Simulation summary

r2SCAN run on LaZnAl in C2/m, (110) surface, 7.9 Å film finished: surface energy = 1.4 J/m²
HSE06 run on MgZrCo2 in Fm-3m, (110) surface, 8.6 Å film (remark: doubtful: it includes the strain energy of another functional's geometry) finished: surface energy = 2.3 J/m²
BEEF-vdW run on (100) CaCu2P2 surface in P4/nmm, 4.0 Å film (remark: doubtful: it includes the strain energy of another functional's geometry) finished: surface energy = 0.7 J/m²
LDA run on (0001) Ir3Rh surface in P63/mmc, 6.6 Å film (remark: doubtful: it includes the strain energy of another functional's geometry) finished: surface energy = 3.3 J/m²
LDA run on (11-20) AlB2-type TaB2 surface in P6/mmm, 4.6 Å film (remark: doubtful: it includes the strain energy of another functional's geometry) finished: surface energy = 3.2 J/m²
r2SCAN run on (11-20) AuBi2Te surface in R-3m, 4.2 Å film finished: surface energy = 0.3 J/m²
PBEsol run on (10-10) Sc2Pt3Sn surface in P-3m1, 11.9 Å film finished: surface energy = 1.3 J/m²
MS-PBEl run on (100) WPt3 surface in Pmmn, 4.5 Å film (remark: doubtful: it includes the strain energy of another functional's geometry) finished: surface energy = 2.0 J/m²
EAM (force field) run on (100) W7Mo5 surface in C2/m, 6.7 Å film finished: surface energy = 2.3 J/m²
SevenNet-0+D3(BJ) (machine-learned potential) run on Sr2P2O7 in C2/m, (110) surface, 11.4 Å film finished: surface energy = 0.6 J/m²
PBEsol run on K2CdSiTe4 in I-42m, (100) surface, 4.2 Å film finished: surface energy = 0.2 J/m²
MEAM (force field) run on (10-10) CoPt5 surface in P-62m, 8.2 Å film finished: surface energy = 2.3 J/m²
PET-MAD-S 1.6 (machine-learned potential) run on (10-10) Mg2LaAu4Zn surface in R-3m, 3.9 Å film finished: surface energy = 1.1 J/m²
HSE06 run on Zr3IrGa5 in P-62m, (10-10) surface, 17.2 Å film (remark: doubtful: it includes the strain energy of another functional's geometry) finished: surface energy = 1.5 J/m²
HSEsol run on (010) Au3In2Sb surface in Cmcm, 7.4 Å film (remark: doubtful: it includes the strain energy of another functional's geometry) finished: surface energy = 0.7 J/m²
PET-MAD-S 1.6 (machine-learned potential) run on Ag8Sn3 in C2/m, (100) surface, 4.5 Å film finished: surface energy = 0.8 J/m²